Computed values

1. single interstitial Cu atom in a-TaC, atom relaxed after insertion at the largest voids, unweighted mean over sites: DFT (r2SCAN) (remark: this method missed its lab check; a learned potential made the glass; other atoms move most in some hops; an estimate, as the glass settled further at some sites; the glass settled further at some sites; single hops understate the barrier to diffusion) saddle-point energy of the lowest-barrier hop relative to bulk Cu 1.28 eV
2. an extra Ag atom in amorphous Ni55W45, relaxed from the largest voids, mean over sites: DFT (r2SCAN) (remark: not checked against measurements; a learned potential made the glass; other atoms move most in some hops) saddle-point energy of the lowest-barrier hop relative to bulk Ag 3.32 eV
3. single interstitial Sn atom in a-Ru50Zr50, atom relaxed after insertion at the largest voids, unweighted mean over sites: PBEsol on r2SCAN geometries (remark: not checked against measurements; a learned potential made the glass; other atoms move most in some hops) saddle-point energy of the lowest-barrier hop relative to bulk Sn 0.96 eV
4. single interstitial Na atom in a-Ta50Si20N30, atom relaxed after insertion at the largest voids, unweighted mean over sites: RPBE on r2SCAN geometries (remark: the same calculation in r2SCAN missed its lab check; a learned potential made the glass; some hops don't start from their lowest state; an estimate, as the glass settled further at some sites; single hops understate the barrier to diffusion) saddle-point energy of the lowest-barrier hop relative to bulk Na 3.19 eV
5. an extra Re atom in amorphous TaN, relaxed from the largest voids, mean over sites: PBEsol on r2SCAN geometries (remark: the same calculation in r2SCAN missed its lab check; a learned potential made the glass; the glass settled further at some sites; an estimate, as the glass settled further at some sites; single hops understate the barrier to diffusion) saddle-point energy of the lowest-barrier hop relative to bulk Re 3.10 eV
6. single interstitial Mg atom in a-W2C, atom relaxed after insertion at the largest voids, unweighted mean over sites: PBEsol on r2SCAN geometries (remark: the same calculation in r2SCAN missed its lab check; a learned potential made the glass; an estimate, as the glass settled further at some sites; single hops understate the barrier to diffusion) saddle-point energy of the lowest-barrier hop relative to bulk Mg 3.99 eV
7. single interstitial Li atom in a-TaC, atom relaxed after insertion at the largest voids, unweighted mean over sites: PBEsol on r2SCAN geometries (remark: the same calculation in r2SCAN missed its lab check; a learned potential made the glass; the glass settled further at some sites; an estimate, as the glass settled further at some sites; single hops understate the barrier to diffusion) saddle-point energy of the lowest-barrier hop relative to bulk Li 0.58 eV
8. single interstitial Hf atom in a-Ta4N5, atom relaxed after insertion at the largest voids, unweighted mean over sites: RPBE on r2SCAN geometries (remark: the same calculation in r2SCAN missed its lab check; a learned potential made the glass; an estimate, as the glass settled further at some sites; some hops don't start from their lowest state; some hops end in hardly any well; single hops understate the barrier to diffusion) saddle-point energy of the lowest-barrier hop relative to bulk Hf 0.77 eV
9. single interstitial Li atom in a-Ni55W45, atom relaxed after insertion at the largest voids, unweighted mean over sites: PBEsol on r2SCAN geometries (remark: not checked against measurements; a learned potential made the glass; other atoms move most in some hops; some hops end in hardly any well) saddle-point energy of the lowest-barrier hop relative to bulk Li 2.44 eV
10. single interstitial In atom in a-Ru50Ti50, atom relaxed after insertion at the largest voids, unweighted mean over sites: RPBE on r2SCAN geometries (remark: not checked against measurements; a learned potential made the glass; some hops end in hardly any well) saddle-point energy of the lowest-barrier hop relative to bulk In 1.37 eV
11. single interstitial Sn atom in a-Ta36Si14N50, atom relaxed after insertion at the largest voids, unweighted mean over sites: DFT (r2SCAN) (remark: this method missed its lab check; a learned potential made the glass; other atoms move most in some hops; the glass settled further at some sites; an estimate, as the glass settled further at some sites; single hops understate the barrier to diffusion) saddle-point energy of the lowest-barrier hop relative to bulk Sn 4.44 eV
12. single interstitial Ga atom in a-NbN, atom relaxed after insertion at the largest voids, unweighted mean over sites: DFT (r2SCAN) (remark: this method missed its lab check; a learned potential made the glass; other atoms move most in some hops; an estimate, as the glass settled further at some sites; single hops understate the barrier to diffusion) saddle-point energy of the lowest-barrier hop relative to bulk Ga 3.20 eV
13. single interstitial Nb atom in a-Zr41Si11N48, atom relaxed after insertion at the largest voids, unweighted mean over sites: PBEsol on r2SCAN geometries (remark: the same calculation in r2SCAN missed its lab check; a learned potential made the glass; an estimate, as the glass settled further at some sites; some hops end in hardly any well; the glass settled further at some sites; single hops understate the barrier to diffusion) saddle-point energy of the lowest-barrier hop relative to bulk Nb 0.98 eV
14. single interstitial Al atom in a-W36Si14N50, atom relaxed after insertion at the largest voids, unweighted mean over sites: DFT (r2SCAN) (remark: this method missed its lab check; a learned potential made the glass; the glass settled further at some sites; an estimate, as the glass settled further at some sites; single hops understate the barrier to diffusion) saddle-point energy of the lowest-barrier hop relative to bulk Al 0.22 eV
15. single interstitial Sn atom in a-Ta50C25N25, atom relaxed after insertion at the largest voids, unweighted mean over sites: RPBE on r2SCAN geometries (remark: the same calculation in r2SCAN missed its lab check; a learned potential made the glass; other atoms move most in some hops; a lower path may be missing; an estimate, as the glass settled further at some sites; the glass settled further at some sites; single hops understate the barrier to diffusion) saddle-point energy of the lowest-barrier hop relative to bulk Sn 4.02 eV
16. single interstitial Hf atom in a-W36Si14N50, atom relaxed after insertion at the largest voids, unweighted mean over sites: DFT (r2SCAN) (remark: this method missed its lab check; a learned potential made the glass; an estimate, as the glass settled further at some sites; single hops understate the barrier to diffusion) saddle-point energy of the lowest-barrier hop relative to bulk Hf -0.12 eV